Calculated properties

KO6SbTe (No. 149); r2SCAN; electron effective mass for density of states calculations 0.55 m₀; N_C (300 K) 1e+19 per cm³; energy offset of the second conduction band from the first 2.71 eV; effective mass of a hole (m*_h) 9.9 m₀; DOS effective mass m*_DOS (holes) 14 m₀; N_v at room temperature 1.4e+21 per cm³
Cu2Si (C2/c); r2SCAN; formation energy 0.04 eV atom⁻¹
C26H34O8 (P1); r2SCAN+rVV10; shortest H–O distance 0.97 Å; shortest C–H distance 1.08 Å; shortest C–O distance 1.20 Å; d_NN(C–C) 1.33 Å
Rh2SbTe2 (No. 194); r2SCAN+rVV10; electronic density of states at the Fermi level N(E_F) 0.40 per eV per atom
ZnMnIn4Se8 (P-4); HSE06; calculated smallest direct gap 1.99 eV
Li2NaO4Tc (No. 121); r2SCAN; magnitude of the Li quadrupole coupling constant 0.229 MHz; max. NQR freq. (Li) 0.114 MHz; zz component of the Tc electric-field-gradient tensor in its principal axis system 3.32 ×10²¹ V/m²; (V_xx − V_yy)/V_zz at the Tc site 0.05; magnitude of the Tc quadrupole coupling constant 10.3 MHz; max. NQR freq. (Tc) 1.72 MHz
Hf2O7Sr3 (No. 68); r2SCAN shifted to the HSE06 gap; threshold energy for direct absorption of 1 per micrometer 5.79 eV; calculated E_onset − E_g 0.09 eV; threshold energy for direct absorption of 10 per micrometer 6.14 eV; absorption coefficient at 589 nm from direct transitions 0.00 per μm; ideal solar conversion efficiency of a 0.5 micron thick PV cell without phonon-assisted absorption 0.0 %
ordered Ga0.5Al0.5Te (No. 62); r2SCAN+rVV10; atomic volume 29.4 Å3/atom
O6Pd2Sb (No. 136); r2SCAN; bulk elastic modulus 212 GPa
Fr3ZnH5 (I4/mcm); r2SCAN; mean Bader charge on francium atoms 0.79 e; mean Bader charge on zinc atoms 0.60 e; mean Bader charge on hydrogen atoms -0.59 e
Pd3ScO6 (Cmmm); r2SCAN; calculated energy gap 0.00 eV
Nb4S8Zr (No. 194); r2SCAN; ħω_p 0.40 eV; root-mean-square Fermi velocity 1.76 ×10⁵ m/s; ρ·λ 730 ×10⁻¹⁶ Ω m²; ω_p,min 0.38 eV; maximum plasma frequency 0.41 eV; resistivity scaling figure of merit ρλ for the best axis 694 ×10⁻¹⁶ Ω m²
α-F4OU; r2SCAN shifted to the HSE06 gap; RI (long-wavelength limit) 1.66; optical permittivity ε_opt 2.75; n(589 nm) 1.68; long-wavelength refractive-index anisotropy 0.046; optical anisotropy Δn (589 nm) 0.047; Abbe number V_d 35
La8P3SeS4 (R-3m); r2SCAN+rVV10; electronic density of states at the Fermi level N(E_F) 0.34 per eV per atom
Ba2MgZn7 (P-4m2); r2SCAN; formation energy -0.17 eV atom⁻¹
Al2Pd6Ti (No. 12); r2SCAN; formation energy -0.70 eV atom⁻¹
Co9MnNb2 (No. 123); r2SCAN; electron occupation of the 4d subshell per niobium atom 4.4; occupied Nb 4d band centre relative to E_F -3.36 eV; electron occupation of the 3d subshell per manganese atom 5.8; occupied Mn 3d band centre relative to E_F -2.27 eV; electron occupation of the 3d subshell per cobalt atom 7.8; occupied Co 3d band centre relative to E_F -2.33 eV
KPbRbS2 (No. 12); r2SCAN+rVV10; electron occupation of the 6p subshell per lead atom 1.9; electron occupation of the 3p subshell per sulfur atom 5.0; occupied S 3p band center relative to the valence band maximum -1.34 eV
C12H12N6O4 (No. 2); r2SCAN+rVV10; splitting of the top two valence bands 0.02 eV
BTeTi3 (No. 11); r2SCAN; electron occupation of the 3d subshell per titanium atom 3.1; occupied Ti 3d band centre relative to E_F -1.58 eV; electron occupation of the 2p subshell per boron atom 2.7; occupied B 2p band centre relative to E_F -3.56 eV; electron occupation of the 5s subshell per tellurium atom 1.6; occupied Te 5s band centre relative to E_F -13.16 eV
I6KRb2Sc (No. 225); r2SCAN+rVV10; calculated smallest direct gap 2.71 eV; calculated band-gap energy (incl. SOC) 2.51 eV
In3IrMg2 (No. 194); r2SCAN; reflectance (λ = 450 nm) 62 %; reflectance (λ = 550 nm) 58 %; reflectance (λ = 633 nm) 55 %; reflectance (λ = 650 nm) 56 %
O6RuSr2Tl (No. 12); r2SCAN; shortest Ru–O distance 1.95 Å; shortest Tl–O distance 2.23 Å; shortest Sr–O distance 2.48 Å
Ca2S3Sr (No. 164); r2SCAN; C11 108 GPa; C12 29.7 GPa; C13 36.2 GPa; C33 103 GPa; C44 46.8 GPa; C14 9.5 GPa
Ba2HO6Pu (No. 1); r2SCAN+U; average atomic basin volume of barium from Bader analysis 24.5 Å³; average atomic basin volume of plutonium from Bader analysis 12.8 Å³; average atomic basin volume of oxygen from Bader analysis 16.0 Å³; average atomic basin volume of hydrogen from Bader analysis 2.6 Å³
Cs5GeP3 (No. 62); r2SCAN+rVV10; bulk elastic modulus 19 GPa
Ba2MnO7Si2 (No. 136); r2SCAN+U; electron occupation of the 2p subshell per oxygen atom 5.3; occupied O 2p band center relative to the valence band maximum -3.16 eV
Co4Ga5Ti (No. 123); r2SCAN; atomic volume 12.4 Å3/atom
B4Rh3Sc (No. 176); r2SCAN; atomic volume 10.5 Å3/atom
CrB-type YGe (Cmcm); r2SCAN; resistivity–mean free path product along the worst axis 69.8 ×10⁻¹⁶ Ω m²
C13H18N4O2S (P-1); r2SCAN+rVV10; electron effective mass 9.70 m₀
PSe2 (No. 12); r2SCAN+rVV10; distance to the convex hull 117 meV/atom; cohesive energy (E_coh) 2.93 eV atom⁻¹; ρ 4.43 g/cm³